Computed values

Calculations on the (11-1) face of PbCu2O2 (#15) with r²SCAN+U yield a surface energy of 0.49 J m-2.